DFT results

MS-PBEl run on AlPS2Se2 (P1, triclinic) finished: volume = 26 Å³/atom
SevenNet-l3i5 (machine-learned potential) run on BaMg2LaCu (P4/mmm, tetragonal) finished: volume = 30 Å³/atom
DFT-PBEsol run on Co3Ge2 (R-3m, rhombohedral) finished: volume = 12 Å³/atom
DFT-PBEsol run on CrMo7 (P4/mmm, tetragonal) finished: volume = 15 Å³/atom